| Compound | Theory | Remark | Magnetic moment [μB/atom] |
|---|---|---|---|
| anti-Th3P4-type Nd$_4$Sb$_3$ | r²SCAN+rVV10 | 4f moments left out | 0.00 |